Simulation summary

* MgCd4S3TeSe (Pm): r²SCAN E_f -0.84 eV atom⁻¹
* HfSc2O5 (Cmcm): TM (remark: doubtful: it includes the strain energy of another functional's geometry) E_f -3.61 eV atom⁻¹
* Al6WNb (C2/m): GGA-PBEsol E_f -0.26 eV atom⁻¹
* MoScCa2O6 (C2/m): LDA (remark: doubtful: it includes the strain energy of another functional's geometry) E_f -3.16 eV atom⁻¹
* Y2Pt (Pnma): PET-OMat-S (machine-learned potential) E_f -0.94 eV atom⁻¹
* ReWTaS6 (Cm): optB88-vdW (remark: doubtful: it includes the strain energy of another functional's geometry) E_f -1.07 eV atom⁻¹
* Li3AgPb4Te4F4 (I-42m): GGA-PBEsol E_f -1.23 eV atom⁻¹
* In3P2As (Cc): r²SCAN E_f -0.38 eV atom⁻¹
* In4AuRh (P4/mmm): BLYP (remark: doubtful: it includes the strain energy of another functional's geometry) E_f -0.17 eV atom⁻¹
* Pb4Mg4Te3SSe4 (P1): r²SCAN E_f -0.90 eV atom⁻¹
* Sb2OSSe (C2/m): rev-vdW-DF2 E_f -0.71 eV atom⁻¹
* AlInPSb (R3m): r2SCAN+rVV10 E_f -0.26 eV atom⁻¹
* CdZn5S2SeTe3 (Cm): rSCAN (remark: doubtful: it includes the strain energy of another functional's geometry) E_f -0.70 eV atom⁻¹
* BaNaBO3 (C2/m): GGA-PBEsol E_f -2.58 eV atom⁻¹
* WSnNb6S16 (Pm): PET-OMAD-S (machine-learned potential) (remark: doubtful: it includes the strain energy of another functional's geometry) E_f -0.91 eV atom⁻¹
* V2ZrN4 (Cmcm): r²SCAN E_f -1.29 eV atom⁻¹
* VYN2 (P63/mmc): GGA-PBEsol E_f -1.37 eV atom⁻¹
* Re3UO12 (Im-3m): HSE (remark: doubtful: it includes the strain energy of another functional's geometry) E_f -1.81 eV atom⁻¹
* Hf5CN4 (I4/mmm): GGA-PBEsol E_f -1.73 eV atom⁻¹
* PdNbTiHf (P4mm): GGA-PBEsol E_f -0.34 eV atom⁻¹
* Mg6Si3Ge (Amm2): TM E_f -0.12 eV atom⁻¹
* Pt5Zn (P4/mmm): HSE (remark: doubtful: it includes the strain energy of another functional's geometry) E_f -0.24 eV atom⁻¹
* RuNbGe (P-6m2): r2SCAN+D3(BJ)+SOC E_f -0.44 eV atom⁻¹
* ReCs3O4 (I-42m): r²SCAN E_f -1.79 eV atom⁻¹